crystal & symmetry & system & method & remark & isotropic ⁷³Ge hyperfine coupling a [MHz] & axial ⁷³Ge hyperfine coupling b (A∥ = a + 2b) [MHz] \\
\hline
argutite (germania) & - & As-vacancy pair ($\mathrm{As_{Ge}}$–$\mathrm{V_{Ge}}$), charge -2, spin 1/2, about C1 symmetry, nucleus: Ge with 6 O at 1.87 to 1.92 Å, 1.92 Å from the atom with the most spin & HSE06 & the isotropic part lacks core polarization & 11.1 & 0.28 \\
diamond-cubic germanium & Fd$\bar{3}$m, #227 & S-O pair ($\mathrm{S_{Ge}}$–$\mathrm{O_{i}}$), at the measured lattice, charge +1, spin 1/2, about C1 symmetry, nucleus: Ge with 4 Ge at 2.44 to 2.45 Å, 6.11 Å from the atom with the most spin & r²SCAN on HSE06 geometries & the isotropic part lacks core polarization & -16.4 & -0.97 \\
2H-aluminum nitride & - & Ge-N pair ($\mathrm{Ge_{Al}}$–$\mathrm{N_{i}}$), charge +1, spin 1/2, about Cs symmetry, nucleus: Ge with 4 N at 1.83 to 1.86 Å, part of the defect, 1.83 Å from the atom with the most spin & HSE06 & the isotropic part lacks core polarization & 13.0 & 0.49 \\
α-aluminum oxide & - & Cl-Ge pair ($\mathrm{Cl_{O}}$–$\mathrm{Ge_{Al}}$), charge -1, spin 1/2, about C1 symmetry, nucleus: Ge with 3 O at 2.01 to 2.10 Å and 1 Cl at 2.65 Å, part of the defect and with the most spin & HSE06 & the isotropic part lacks core polarization & 24.3 & -43.2 \\